Calculated properties

compound	symmetry	system	method	remark	result
trigonal HfZrCN	P3m1, #156	(11-20) face, 4.8 Å film	HSEsol	-	calculated E_g 0.0 eV
monoclinic Ag4Cu4Ti2SeS7	C2, #5	close pair	LDA	doubtful: it includes the strain energy of another functional's geometry	pair binding energy (negative = bound) -0.002 eV
orthorhombic EuBrI	Pnma, #62	sulfur on the bromine site, 1 in 8	HSE06	doubtful: it includes the strain energy of another functional's geometry	substitution energy E_sub 2.2 eV
Nb5TiC6	C2/m	neutral Nb vacancy (site 3 of 3), 36-atom cell	HISS	-	DOS near E_F (about ±0.4 eV) 0.218 states/eV per atom
tetragonal TaW2Mo	P4mm, #99	(110) face, 6.7 Å film	EAM (force field)	-	surface energy σ 2.3 J m-2
tetragonal Ti3FeRh2	P4/mmm, #123	(110) face, 8.2 Å film	LDA	-	DOS near E_F (about ±0.2 eV) 0.932 states/eV per atom
orthorhombic Y3AlSe2	Immm, #71	-	PBEsol	-	lowest ω_opt(Γ) (< 0 if imaginary) 79.58 cm-1
monoclinic PtTe5	P2/m, #10	(100) face, 10.2 Å film	r2SCAN	-	surface energy σ 0.3 J m-2